{"formula": "α-cristobalite SiO2(101) with Si–H at a density of 4.9 nm⁻²", "case": "one impact of a neutral 25 eV Ar atom, projectile launched perpendicular to the surface, aimed to miss hydrogen at height 0.8 Å by 0.66 Å and silicon at depth 0.5 Å by 1.16 Å, 0 K substrate, negative depths lie above the highest host atom", "xc": "r2SCAN molecular dynamics", "remark": "one trajectory, not a mean", "distance from the projectile to its nearest atom (at 41.8 fs) [Å]": 1.86, "distance from the projectile to its nearest atom (at 42.9 fs) [Å]": 1.87, "distance from the projectile to its nearest atom (at 94.3 fs) [Å]": 2.38, "distance from the projectile to its nearest atom (at 115.3 fs) [Å]": 2.48, "distance from the projectile to its nearest atom (at 136.3 fs) [Å]": 3.00, "distance from the projectile to its nearest atom (at 178.3 fs) [Å]": 3.30}
{"formula": "bare a-Al2O3", "case": "one impact of a neutral 25 eV Ar atom, normal incidence, aimed 0.1 Å from the highest Al atom, along a line passing 0.10 Å from Al 0.5 Å below the top and 1.69 Å from O at the top, slab at 0 K, depths measured down from the host's highest atom, negative above it", "xc": "r2SCAN molecular dynamics", "remark": "one trajectory, not a mean; a learned potential made the glass", "distance from the projectile to its nearest atom (at 1.2 fs) [Å]": 3.77, "distance from the projectile to its nearest atom (at 7.1 fs) [Å]": 3.20, "distance from the projectile to its nearest atom (at 13 fs) [Å]": 2.56, "distance from the projectile to its nearest atom (at 19 fs) [Å]": 1.92, "distance from the projectile to its nearest atom (at 25.9 fs) [Å]": 1.48, "distance from the projectile to its nearest atom (at 27.4 fs) [Å]": 1.52}